First-principles data

With DFT-r2SCAN, we obtain for a Ga atom (bonded to 4 O; 3.27 Å from the defect) at interstitial H (charge -1; as a hydroxyl; nearest metals Zn at 2.4 Å, In at 2.6 Å, In at 2.6 Å, Zn at 2.8 Å and In at 3.2 Å) in InGaZnO4 in the amorphous phase (remark: not checked against measurements; a learned potential made the glass; it may ionize in a larger cell; metals trap two of the electrons, and in HSE06 such forms are almost never as stable as charge +1; includes a lasting rearrangement of the glass; without the cell's charged background, about 0.2 eV higher per unit of positive charge; with the core hole its sign may differ) an initial-state Ga 1s binding-energy shift (relative to its element's mean in the defect-free film) of -0.28 eV and an initial-state Ga 1s binding-energy shift (relative to the same atom without the defect) of -0.15 eV.